Simulation summary

Q: What does DFT (PBE) give for BaGa2Si2O8 (P-3)?
A: The electron effective mass is 0.46 mₑ.

Q: What does DFT (PBE) give for HfZrO4 (P-4m2) ((001) plane strained biaxially by +0.8%)?
A: The electron effective mass is 0.86 mₑ.

Task: estimate the DFT (PBEsol) result for a sheet of Sb2Se3 (+1% biaxial strain in its plane).
Answer: electron effective mass 0.12 mₑ

Q: What does r2SCAN meta-GGA give for KNa2SbI6 (P4/m)?
A: The electron effective mass is 0.12 mₑ.